DFT results

orthorhombic SrCu3O4 [Cmmm], In on the Cu site (InCu) (site 1 of 2), sublattice concentration 1/12 by GGA-PBEsol => lattice constant a 5.506 Å, unit cell dimension b 10.92 Å, c 3.555 Å, avg. dopant–NN distance (4 neighbors) 2.139 Å, relative change in volume per atom 1.636 %